We ran r2SCAN-D4//ωB97X-D3(BJ) on the gas-phase addition of N$_2$H$_4$ to WO$_2$Cl$_2$ to form WO(NH$_2$NH)(OH)Cl$_2$ (remark: not checked against measurements) and found that its activation enthalpy at 298 K relative to the separated reactants on the singlet surface is 21.9 kJ/mol.
When the gas-phase reaction SiI3CH2CHCH2 → SiI2CHCHCH2 + HI is calculated with PBE0-D3(BJ) (remark: the same calculation in ωB97M-V missed its lab check on main-group barriers; the saddle lies below the separated products), the activation enthalpy at 298 K (one step) is 275.2 kJ/mol and the entropy change on activation at 298 K and 1 bar, one step is 7 J/(mol K).
We ran r2SCAN-D4//ωB97X-D3(BJ) on the gas-phase reaction HfCpCl3 + cyclo[OSiH2OSiH2OSiH2OSiH2] → Hf(OSiH2OSiH2OSiH2OSiH2(cyclo[CHCHCHCHCH]))Cl3 (second reactant: a molecular model of a siloxane ring of four Si; surface modeled: silica) (remark: not checked against measurements; another of the model's groups binds in the highest saddle, which may lie too low) and found that its activation enthalpy at 298 K relative to the separated reactants on the singlet surface is 162.4 kJ/mol.
When the gas-phase reaction Ta(NtBu)(NEtMe)3 + H2 → Ta(NtBu)H(NEtMe)2 + HNEtMe is calculated with ωB97M(2)//PBE0-D3(BJ) (remark: not checked against measurements), the single-step enthalpy barrier at 298 K from separated reactants is 102.2 kJ/mol.